* Pt5Ge2Si3 in C2/m: DFT (PBEsol) E_form -0.41 eV per atom